DFT results

ScHf4Zn5 (P4/mmm), (110) surface, 6.9 Å film; r2SCAN; work function 4.24 eV
(10-10)-oriented LaRh2 surface (P63/mmc), d_slab = 9.3 Å; r2SCAN; work function 2.69 eV
(010)-oriented GaYZr2 surface (Cmcm), d_slab = 10.3 Å; rMS-RPBEl; work function 2.77 eV
(101)-oriented Pt4RhV5 surface (P4/mmm), d_slab = 10.6 Å; AM05; work function 4.11 eV
(100)-oriented AsGaIn2Sb2 surface (I-4m2), d_slab = 6.6 Å; PBEsol (remark: doubtful); work function 4.57 eV
(110)-oriented Al4NbRu5 surface (P4/mmm), d_slab = 8.6 Å; r2SCAN+D3(BJ)-ATM; work function 4.69 eV
(010)-oriented Ba2CaNbO6 surface (C2/m), d_slab = 11.9 Å; EV93; work function 4.90 eV
Ca2Rh (I4/mcm), (100) surface, 10.4 Å film; TM; work function 2.64 eV